r2SCAN run on OsIr2Al2Ge5 (I4/mmm) finished: ωp,mid/ωp,max (principal values) = 0.78, integrated solar absorptance A_sol of an optically flat surface = 50 %, daylight transmittance at a film thickness of 10 nm = 37 %, localized surface plasmon resonance quality factor −ε1/ε2 at 633 nm = 0.00, reflectance at 633 nm = 43 %, reflectivity difference ΔR between polarisations at λ = 633 nm = 4 points
r2SCAN run on TiSn6O8 (F-43m), (331) surface finished: γ_surf = 0.4 J m-2
r2SCAN run on MnAlGe (Imm2) finished: ρ = 6.02 g/cm3, energy above the lowest-energy combination of other phases = 146 meV atom⁻¹, cohesion energy = 3.64 eV atom⁻¹, density of states at the Fermi energy = 0.29 per eV per atom; vs experimental value: MnAlGe (tetragonal, P4/nmm): density 5.65 g/cm³
HSE06 run on MgAl2SiF12 (R-3) finished: calculated energy gap = 9.3 eV
PBEsol run on Sc2InC (P63/mmc) finished: bulk modulus B = 90 GPa
the Bethe-Salpeter equation for an X-ray absorption spectrum (on r2SCAN's bands) run on CH2O2F2·HF (P-1) finished: C K-edge XANES first-peak cross section (BSE) = 11.9 Mb
AMSET without the carriers' screening of phonons (r2SCAN's bands fitted to HSE06's, with spin-orbit coupling) run on Cu4MgNb2Te8 (I-42m) finished: AMSET-calculated hole mobility μh at 600 K = 41 cm²/(V s), maximum p-type power factor at 600 K from AMSET = 13.8 μW/(cm K²), p-type Seebeck coefficient S (10¹⁹ cm⁻³, 600 K, AMSET) = 403 μV K⁻¹, peak p-type ZT at 600 K with an assumed lattice thermal conductivity = 0.63, AMSET hole mobility along the second-best axis at 600 K = 59 cm²/(V s), 1/τ_POP (holes, pure crystal, 600 K) = 38.6 per ps
r2SCAN+rVV10 run on LiAg3Ti2Se6 (P31m) finished: total magnetic moment per atom = 0.0 μ_B/atom